DFT results

DFT-PBEsol run on tetragonal Co3 Cr2 [I4/mmm, #139], pressurized to 20 GPa finished: dilatation ΔV/V = -5.946 %
DFT (r2SCAN) run on rhombohedral La2 Ni1 O6 V1 [R3̄, #148], pressurized to 1.5 GPa finished: dilatation ΔV/V = -0.829 %